Computed values

Ga$_{6}$ScAlO$_{12}$ (space group No. 148) was studied in HSE (remark: doubtful: it includes the strain energy of another functional's geometry), where its energy of mixing from Ga3ScO6 and Ga3AlO6 in the R-3 structure equals -8.891 meV/atom.